Relaxed structures from a DFT study of the aqueous cleavage of the Si-Si bond of SiF3-SiH(SiH3)2 (a cluster model of silicon) by water; 3 further explicit waters

They can include metastable forms and fragments. Learned potentials proposed many of the starting structures.

The reactants' complex (3 F, 15 H, 4 O and 4 Si atoms, singlet), relaxed in B3LYP-D4 in a continuum of water:
26
pbc="F F F"
F -1.228 -0.011 -1.747
Si -2.024 0.299 -0.387
F -3.562 0.194 -0.884
F -1.883 1.874 -0.101
Si -1.746 -1.113 1.434
Si -0.068 -2.704 1.026
Si -1.32 0.223 3.316
O 2.179 1.13 -3.335
O 0.617 0.589 0.186
O 2.166 -0.885 -1.476
O 0.939 2.764 -1.508
H -3.063 -1.79 1.6
H 1.238 -2.211 1.528
H 0.04 -2.987 -0.427
H -0.418 -3.959 1.739
H -1.297 -0.63 4.532
H -0.003 0.893 3.166
H -2.378 1.255 3.466
H 1.724 1.788 -2.752
H 1.588 1.01 -4.094
H 1.064 0.698 1.039
H 1.204 -0.005 -0.353
H 1.698 -1.665 -1.811
H 2.183 -0.245 -2.231
H 1.539 3.414 -1.112
H 0.81 2.075 -0.814

The products' complex (3 F, 15 H, 4 O and 4 Si atoms, singlet), relaxed in B3LYP-D4 in a continuum of water:
26
pbc="F F F"
F -0.896 -3.269 -0.726
Si -0.398 -2.397 0.635
F 0.047 -1.516 2.046
F -0.592 -3.728 1.57
Si 0.98 1.527 -0.853
Si 2.984 0.882 -1.891
Si -0.869 0.91 -2.159
O -1.724 -1.363 0.471
O -0.326 0.935 3.114
O -2.338 0.783 1.629
O 1.077 -2.115 -0.071
H 0.976 3.008 -0.692
H 3.127 1.583 -3.196
H 2.997 -0.582 -2.143
H 4.159 1.225 -1.046
H -2.145 1.235 -1.467
H -0.831 1.661 -3.442
H -0.848 -0.542 -2.468
H -2.383 1.498 0.969
H -2.102 -0.103 1.127
H 0.324 1.589 2.81
H 0.02 0.066 2.813
H -1.519 0.968 2.262
H 1.691 -1.608 0.479
H 0.895 0.925 0.501
H -2.307 -1.572 -0.274

An intermediate (3 F, 15 H, 4 O and 4 Si atoms, singlet), relaxed in B3LYP-D4 in a continuum of water:
26
pbc="F F F"
F 2.821 -1.729 -1.589
Si 1.738 -0.571 -1.146
F 0.831 -1.792 -0.295
F 2.622 0.607 -2.031
Si 1.949 0.629 0.855
Si -0.036 1.842 1.167
Si 2.198 -0.815 2.684
O -3.14 1.706 -1.265
O 0.416 -0.395 -2.192
O -2.069 -0.624 -1.591
O -1.721 -1.897 0.602
H 3.075 1.606 0.829
H -1.172 0.916 1.41
H -0.366 2.656 -0.036
H 0.06 2.768 2.329
H 3.281 -1.808 2.446
H 0.935 -1.563 2.921
H 2.53 -0.073 3.931
H -2.473 0.303 -1.453
H -3.611 1.997 -2.063
H -2.478 2.397 -1.099
H 0.556 0.261 -2.893
H -1.085 -0.515 -1.858
H -2.054 -1.127 -0.696
H -0.754 -1.97 0.446
H -2.056 -2.808 0.589

The products' complex (3 F, 15 H, 4 O and 4 Si atoms, singlet), relaxed in B3LYP-D4 in a continuum of water:
26
pbc="F F F"
F -1.612 1.938 1.783
Si -1.709 1.959 0.111
F -1.629 1.988 -1.575
F -2.066 3.554 0.131
Si -0.332 -2.043 -0.849
Si 2.007 -1.939 -0.682
Si -1.3 -2.158 1.286
O -0.035 1.522 0.089
O 1.406 1.13 2.146
O 1.389 1.544 -2.026
O -2.925 0.839 0.137
H -0.687 -3.283 -1.595
H 2.637 -1.78 -2.02
H 2.517 -3.196 -0.071
H 2.436 -0.802 0.172
H -0.934 -0.978 2.107
H -2.78 -2.261 1.213
H -0.784 -3.376 1.97
H 1.783 1.953 2.498
H 2.331 1.384 -1.854
H 2.172 0.584 1.902
H 0.528 1.502 -0.771
H 1.132 0.872 -2.679
H -3.227 0.552 -0.737
H -0.853 -0.886 -1.621
H 0.535 1.379 0.935

An intermediate (3 F, 15 H, 4 O and 4 Si atoms, singlet), relaxed in B3LYP-D4 in a continuum of water:
26
pbc="F F F"
F 0.689 -1.69 -0.367
Si 1.32 -0.252 -1.078
F 1.836 1.14 -1.904
F 2.425 -1.158 -1.881
Si 1.606 0.741 1.019
Si -0.465 1.777 1.42
Si 2.055 -0.816 2.712
O -1.016 2.13 -2.883
O -0.207 -0.084 -1.893
O -2.334 -1.301 -1.347
O -1.599 -2.357 1.026
H 2.656 1.797 1.001
H -0.492 2.507 2.716
H -1.542 0.754 1.439
H -0.77 2.748 0.334
H 3.234 -1.655 2.369
H 0.887 -1.712 2.909
H 2.338 -0.132 4.003
H -2.218 -1.725 -0.454
H -0.979 2.799 -2.179
H -0.463 2.489 -3.597
H -0.467 0.808 -2.328
H -3.043 -0.648 -1.239
H -1.079 -0.621 -1.648
H -0.676 -2.222 0.733
H -1.696 -3.317 1.12

An intermediate (3 F, 15 H, 4 O and 4 Si atoms, singlet), relaxed in B3LYP-D4 in a continuum of water:
26
pbc="F F F"
F 1.937 -1.94 -1.334
Si 1.095 -0.616 -0.739
F 0.856 -1.293 0.787
F 1.509 0.378 -2.045
Si -1.056 -1.207 -1.561
Si -2.597 -1.409 0.196
Si -1.915 0.408 -3.027
O 2.73 0.018 0.018
O 2.759 0.711 2.509
O 0.029 1.159 2.66
O 0.275 1.01 0.018
H -1.1 -2.509 -2.301
H -2.245 -2.53 1.114
H -3.991 -1.655 -0.272
H -2.628 -0.166 1.015
H -3.308 0.111 -3.468
H -1.088 0.535 -4.261
H -1.941 1.747 -2.376
H -0.314 1.992 3.021
H 2.754 0.272 1.006
H 1.81 0.856 2.725
H 0.599 1.862 -0.317
H 0.166 1.085 1.011
H -0.551 0.465 3.014
H 3.165 0.726 -0.484
H 3.05 -0.01 3.09
